Q: What does HISS give for O at an interstitial site near the interface between HfO2/SiO2 and strained Si0.5Ge0.5(001) (in-plane lattice parameter of Si) (0.8 Å into the amorphous SiO2 from interface 1, the upper (001) face of Si0.5Ge0.5 against SiO2, bonded to 2 Si at charge 0, bonded to 2 Si at charge -2) (remark: one site in one model; shallow levels aren't counted; its rebonding leaves an atom further out short of a bond)?
A: The charge state with minimum formation energy at the Si0.5Ge0.5 VBM is 0.00 e and the q(EF = E_CBM), Si0.5Ge0.5 is -1 e.